Calculated properties

* bare (-111) surface of the monoclinic polymorph of HfO2, ordered monolayer of the alcohol C12H26O (R-OH → RO* + H*, R = dodecyl, H* on a surface anion), 4.58 molecules per nm², 2 per cell: rev-vdW-DF2 (remark: not checked against measurements; protons moved, so the layer isn't quite the equation's product) reaction energy per molecule relative to the uncoated surface and gas-phase molecules (negative = favorable) -2.29 eV, reaction energy per unit area relative to the uncoated surface and gas-phase molecules (negative = favorable) -10.5 eV/nm²
* bare Ru(0001), (cyclopentadienyl)tris(dimethylamido)hafnium adsorbed on a full inhibitor layer of ethanethiol (bound by EtSH → C2H5S* + ½ H2; 6.3 per nm²), less one molecule per cell,, 1.57 nm² cell: transition-state theory on optB88-vdW//r2SCAN+rVV10 (remark: not checked against measurements; with estimated vibrations) Arrhenius activation energy of molecular desorption at 250 °C 0.73 eV, log10 of the molecular desorption rate constant in s⁻¹ at 150 °C 10.3, log10 of the molecular desorption rate constant in s⁻¹ at 250 °C 12.0
* shorted MIM capacitor with a wurtzite Al0.67Sc0.33N(0001) dielectric and Al(111) electrodes, 8 cation planes thick, ordered alloy with zigzag chains of the rarer cation, fcc Al strained to fit the film, abrupt single-domain model, with 1/3 N added for each outermost cation at its top interface, at the top electrode: RPBE on r2SCAN+rVV10 geometries (remark: the same calculation in r2SCAN+rVV10 missed its lab check; an electrode reconstructed; includes any change in the interface's bonding) electron barrier with polarization pointing away from the electrode minus that with it pointing toward the electrode -0.02 eV
* Ru(EtCp)2 adsorbed on TiN(111), with a full layer of O in the places of the next N, coverage 0.68 per nm², intact: r2SCAN+rVV10 (remark: an idealized termination; a bond of the surface opens) Q_Bader(adsorbate), net 0.32 e, adsorbate-induced work-function shift, Δφ -2.65 eV
* bare tungsten(110), reaction HfI4 → HfI3* + I* at a full inhibitor layer of 3-hexyne (bound by hexyne → C6H9* + ½ H2; 3.4 per nm²), less one molecule per cell,, 1.48 nm² cell: r2SCAN+rVV10 (remark: not checked against measurements; an unconfirmed saddle) saddle-point energy relative to the isolated reactants -2.41 eV, transition-state energy difference between the inhibited and uninhibited surfaces (inhibited − uninhibited, each at its best site) 2.78 eV
* gas-phase dissociative ionization e⁻ + GeH3(NEtMe) → GeH2(NEtMe)⁺ + H + 2 e⁻: PBE0-D3(BJ)//ωB97X-D3(BJ) (remark: not checked against measurements) reaction threshold energy from thermochemistry at 0 K 9.60 eV
* wurtzite ZnO [P63mc], vacancy of O next to a vacancy of O, charge +1, spin 1/2, about C1 symmetry, nucleus: Zn with 3 O at 1.93 to 1.94 Å, 3.35 Å from the atom with the most spin: hybrid DFT (HSE06) (remark: this charge is never the stable one) eQV_zz/h (⁶⁷Zn) 44.5 MHz, quadrupolar asymmetry parameter η_Q 0.07, site spin magnetisation (Voronoi-cell integration) 0.160 electrons, s-orbital spin population in the atom's PAW sphere 0.017 electrons, l = 1 component of the spin population in the atom's PAW sphere 0.025 electrons, N_d↑ − N_d↓ in the atom's PAW sphere 0.006 electrons
* amorphous HfO2 on an amorphous InGaZnO4 substrate, O atom (bonded to 1 O at 1.48 Å and 3 Hf at 2.18 to 2.66 Å; 5.3 Å from the defect's centre; 4.0 Å into the amorphous HfO2 from the interface) at an O vacancy with added 2 F (charge +2; 0.9 Å into the amorphous HfO2 from the interface) in a stack: hybrid DFT (HSE06) (remark: one small model of the interface; includes a wider rearrangement of the stack; atoms move off their sites) q_IAO(O) in the ground state -0.44 e
* the gas-phase reaction Zn(OtBu)2 + H2O → Zn(OH)(OtBu) + tBuOH: r2SCAN-D4//PBE0-D3(BJ) (remark: not checked against measurements; the saddle lies below the separated products; the reactants first form a complex; the barrier from the reactants' complex may be much higher) one-step barrier height in enthalpy at 298 K with respect to the free reactants -30.7 kJ mol⁻¹
* gas-phase reaction HfCp(NMe2)3 → Hf(NMe2)3 + Cp: PBE0-D3(BJ) (remark: not checked against measurements) BDE_298 406.7 kJ mol⁻¹, reaction entropy at 298 K and 1 bar 210 J/(mol K)
* the gas-phase dissociative ionization e⁻ + AlMe(iBu) → AlMe⁺ + iBu + 2 e⁻: B2GP-PLYP-D3(BJ)//ωB97X-D3(BJ) (remark: not checked against measurements) reaction threshold energy from thermochemistry at 0 K 9.38 eV
* gas-phase dissociative electron attachment e⁻ + As(SiMe3)Cl2 → AsCl2 + SiMe3⁻: CCSD(T)//ωB97X-D3(BJ) (remark: not checked against measurements) reaction threshold energy from thermochemistry at 0 K 1.84 eV
* reaction of surface-bound MoBr2 with one hydrogen adatom that leaves MoBr and HBr adsorbed on the Mo/N-terminated (001) face of beta-phase Mo2N: harmonic transition-state theory on rev-vdW-DF2 (remark: this method missed its lab check on barriers; the program warned about an electronic state; only an estimate, as no saddle converged) log₁₀(k_1/s⁻¹), forward step, per site with θ = 1 for each adsorbed reactant, T = 200 °C -13.5, log₁₀(k_1/s⁻¹), forward step, per site with θ = 1 for each adsorbed reactant, T = 300 °C -8.9, log₁₀(k_1/s⁻¹), forward step, per site with θ = 1 for each adsorbed reactant, T = 400 °C -5.7, log₁₀(k_−1/s⁻¹), reverse step, per site with θ = 1 for each reacting adsorbate, T = 300 °C 10.5
* the gas-phase addition WOCl4 + BCl3 → W(BCl2O)Cl5: transition-state theory with Eckart tunneling on PBE0-D3(BJ)//ωB97X-D3(BJ) (remark: not checked against measurements; may be far slower at low pressure) log₁₀[k_∞(100 °C)/(cm³ molec⁻¹ s⁻¹)] -21.9, log₁₀[k_∞(200 °C)/(cm³ molec⁻¹ s⁻¹)] -20.4, log₁₀[k_∞(300 °C)/(cm³ molec⁻¹ s⁻¹)] -19.4, log₁₀[k_∞(400 °C)/(cm³ molec⁻¹ s⁻¹)] -18.7
* the gas-phase dissociation Mg(vinyl)Cl → Mg(vinyl) + Cl: B2GP-PLYP-D3(BJ)//ωB97X-D3(BJ) (remark: not checked against measurements) dissociation energy at 0 K 4.82 eV
* wurtzite GaN [P63mc], Sb on N's site, net spin 1 μB at charge +3 and 2 μB at charge +2: DFT (r2SCAN) (remark: the spin is unsure; one charge would lose its carrier to a band) ΔQ (+3/+2) 6.70 amu^½ Å, maximum atomic displacement between charge states +3 and +2 0.56 Å